DFT results

Compound, Symmetry, Theory, Result
Ac3NiAl2O9 (actinium nickel aluminum oxide), P-3m1, HSE, maximum absolute local magnetic moment on Ni (atomic-sphere integration) 1.08 μB
TlMn4O8 (thallium manganese oxide), C2/m, HSE, maximum absolute local magnetic moment on Mn (atomic-sphere integration) 3.47 μB
Ca3TaO6 (calcium tantalum oxide), C2/m, HSE, maximum absolute local magnetic moment on O (atomic-sphere integration) 0.50 μB
MnCr2SbO8, Cmmm, HSE, maximum absolute local magnetic moment on Mn (atomic-sphere integration) 2.66 μB; maximum absolute local magnetic moment on Cr (atomic-sphere integration) 2.31 μB; maximum absolute local magnetic moment on O (atomic-sphere integration) 0.31 μB
Sr2PdAlO6 (strontium palladium aluminum oxide), R-3m, HSE, maximum absolute local magnetic moment on O (atomic-sphere integration) 0.37 μB; maximum absolute local magnetic moment on Pd (atomic-sphere integration) 0.14 μB
Tl3RhPa2Se6 (thallium rhodium protactinium selenide), C2/m, HSE, maximum absolute local magnetic moment on Pa (atomic-sphere integration) 0.95 μB
Na5PoO6, C2/m, HSE, maximum absolute local magnetic moment on O (atomic-sphere integration) 0.55 μB
Cs3Ag2YF9 (cesium silver yttrium fluoride), P-3m1, HSE, maximum absolute local magnetic moment on Ag (atomic-sphere integration) 0.33 μB; maximum absolute local magnetic moment on F (atomic-sphere integration) 0.19 μB